compound, space group, experiment, functional, result
ordered GeSe₀.₅S₀.₂₅Te₀.₂₅, Cmmm, -, PBEsol, shear modulus (VRH average) 47.65 GPa; E_Hill 114.7 GPa; Poisson's ratio (Hill) 0.203; longitudinal sound speed in the polycrystalline material 4.707 km s⁻¹; vt (polycrystal) 2.872 km s⁻¹; Debye temperature from elastic constants 337.8 K
Y2VAsO8, I-4m2, -, PET-OMat-S (machine-learned potential), shear modulus (VRH average) 50.97 GPa; E_Hill 134.4 GPa; highest Γ-point phonon frequency of the simulation cell 865.5 1/cm; mixing enthalpy with respect to I41/amd YVO₄ and I41/amd YAsO₄ -0.900 meV/atom; Poisson's ratio (Hill) 0.319; longitudinal sound speed in the polycrystalline material 6.614 km s⁻¹
B2 RuSc, -, Young's modulus 155 GPa (B2), PET-OMAD-S (machine-learned potential), shear modulus (VRH average) 48.80 GPa; E_Hill 131.3 GPa; C11 227.2 GPa; C12 98.07 GPa; C44 40.43 GPa; Poisson's ratio (Hill) 0.345
IN₃Sr, P2₁/m, -, PET-MAD-S 1.6+D3(BJ) (machine-learned potential), shear modulus (VRH average) 18.48 GPa; E_Hill 47.21 GPa; Poisson's ratio (Hill) 0.277; longitudinal sound speed in the polycrystalline material 3.773 km s⁻¹; vt (polycrystal) 2.095 km s⁻¹; Debye temperature from elastic constants 254.9 K
LaNiCuSi, P-6m2, -, PET-OMat-S (machine-learned potential), shear modulus (VRH average) 36.42 GPa; E_Hill 96.79 GPa; C11 173.6 GPa; C12 78.19 GPa; C13 56.45 GPa; C33 132.1 GPa
KAgAu2Se2, C2/m, -, PET-OMat-S (machine-learned potential), shear modulus (VRH average) 4.28 GPa; E_Hill 11.32 GPa; Poisson's ratio (Hill) 0.323; longitudinal sound speed in the polycrystalline material 1.619 km s⁻¹; vt (polycrystal) 0.828 km s⁻¹; Debye temperature from elastic constants 87.91 K
RuCu5, Cmmm, -, MACE-MPA-0 (machine-learned potential), shear modulus (VRH average) 53.06 GPa; E_Hill 142.1 GPa; Poisson's ratio (Hill) 0.339; longitudinal sound speed in the polycrystalline material 4.836 km s⁻¹; vt (polycrystal) 2.385 km s⁻¹; Debye temperature from elastic constants 344.2 K
HgPb₃SeTe₃, Amm2, -, PBEsol, shear modulus (VRH average) 17.27 GPa; E_Hill 43.76 GPa; Poisson's ratio (Hill) 0.267; longitudinal sound speed in the polycrystalline material 2.546 km s⁻¹; vt (polycrystal) 1.435 km s⁻¹; Debye temperature from elastic constants 150.1 K